DFT results

- Zn3BeS4 [R3m], Li_Zn: the study of a defect (r²SCAN, against HSE06's band edges, with one trapped carrier's self-interaction removed) defect formation energy E_f (EF at midgap, most favorable chemical potentials) -0.38 eV
- AgZnGaS3 [Cm]: HSE06 theoretical energy gap 1.93 eV
- RuAuBe2 (001) [P4/mmm]: the study of adsorption in the RPA (on RPBE's orbitals and structures) RPA energy of atop CO relative to its most stable non-atop site -0.46 eV
- Sc2CuGa8 [P4/mmm]: r2SCAN density ρ 6.42 g/cm3, energy above the lowest-energy combination of other phases 18 meV atom⁻¹, cohesion energy 3.53 eV/atom, electronic DOS g(EF) 0.34 per eV per atom
- MgSi12O24 [P1], nonmagnetic calculation: r2SCAN mean atomic volume 13.9 Å3/atom
- Ba8V7O22 [C2/m]: r²SCAN+U+rVV10 bulk modulus B0 101 GPa
- HfGe [Pnma]: r2SCAN formation energy E_f of the most favorable swap defect between two different elements 4.57 eV
- Nb3Mo2Ru [P4/mmm]: r2SCAN G 74 GPa, elastic modulus (E) 201 GPa
- Gd3BiO4Br4 [Amm2]: r²SCAN+U, at the ground state's structure estimated EC − E_5d(Ce³⁺) 0.43 eV
- Sc2FeIr5B2 [P4/mbm], Vac_Fe^×, iron chemical potential at its upper limit: r2SCAN defect formation enthalpy ΔHf 1.80 eV
- AgPtAsS2 [Cmc21]: r2SCAN G 25 GPa, elastic modulus (E) 69 GPa
- Zn2Fe3CrO8 [R-3m], Vac_Fe^×, iron chemical potential at its upper limit: r²SCAN+U defect formation enthalpy ΔHf 5.57 eV